Ga$_{2}$SSe (P6$_{3}$mc, no. 186) by r2SCAN meta-GGA -> enthalpy of formation -0.72 eV/atom
O$_{12}$Rh$_{2}$W$_{3}$ (Pbcn, no. 60) by r²SCAN+U -> density 5.65 g/cc, energy relative to the most stable decomposition products 84 meV atom⁻¹
Sb$_{4}$TiV (P2/m, no. 10), (100) face by r2SCAN meta-GGA -> vacuum work function 4.70 eV
Al$_{6}$Ba$_{3}$F$_{2}$In$_{8}$O$_{35}$Si$_{6}$ (C2, no. 5) by r2SCAN meta-GGA -> density 4.51 g/cc, energy relative to the most stable decomposition products 32 meV atom⁻¹, cohesive energy E$_{c}$ 5.73 eV/atom
Ba$_{5}$O$_{14}$Ta$_{4}$ (C2/m, no. 12) by r2SCAN meta-GGA -> modulus of elasticity in shear 55 GPa, Young's modulus 145 GPa
Ge$_{2}$Pd$_{13}$ (P$\bar{1}$, no. 2) by r2SCAN meta-GGA -> modulus of elasticity in shear 33 GPa, Young's modulus 92 GPa
BaCd$_{2}$Pd$_{2}$ (I4/mmm, no. 139) by r2SCAN meta-GGA -> K$_{0}$ 62 GPa
Ti13Rh4Pt15N6 (Pm-3m) by DFT (PBEsol) -> enthalpy of formation -1.10 eV/atom
NiCuGa3 (P3m1), (11-20) surface by the study of adsorption in HSE06 (starting from r²SCAN's structures) -> H adsorption energy (HSE06) -0.17 eV
AgCuSc2O4 (R-3m) by HSE06 hybrid DFT -> calculated electronic band gap 3.10 eV
BiAs (R3c) by r²SCAN+rVV10 -> enthalpy of formation 0.02 eV/atom
F$_{2}$KNSr$_{2}$ (P$\bar{3}$m1, no. 164) by r2SCAN meta-GGA -> enthalpy of formation -2.36 eV/atom
MnPd2 (Pnma), (013) surface by r2SCAN meta-GGA -> vacuum work function 4.63 eV
Ba$_{4}$InO$_{12}$Ta$_{2}$Tl (P4/m, no. 83), (110) face by r2SCAN meta-GGA -> surface energy γ 1.24 J m⁻²
AlGaS$_{3}$ (Cmc2$_{1}$, no. 36) by r²SCAN+rVV10 -> K$_{0}$ 46 GPa
indium(I) iodide (Fm$\bar{3}$m, no. 225) by HSE06 hybrid DFT -> enthalpy of formation -0.51 eV/atom [experiment: InI (Cmcm): formation enthalpy = -116.3 kJ/mol, or -0.6027 eV/atom (298 K)]